Compound; Case; Method; Remark; Hf 4f7/2 binding energy (referenced to the vacuum level of the adsorbate-free surface, calibrated to one measured line) [eV]
clean monoclinic HfO2(-111) slab; "surface Hf atom (bonded to 7 O, and to S of the adsorbate; 1.5 Å below the adsorbate-free surface's top heavy atom) beside reacted MeSH (split into CH3S (on Hf) and H (on O)), surface coverage 0.76 nm⁻²"; r2SCAN ΔSCF on r2SCAN+rVV10 geometries; "its lab check passed, but had no case like this; its calibration, in a metal, may not carry over; other products may be lower; less sure for a transition metal in a compound"; 21.66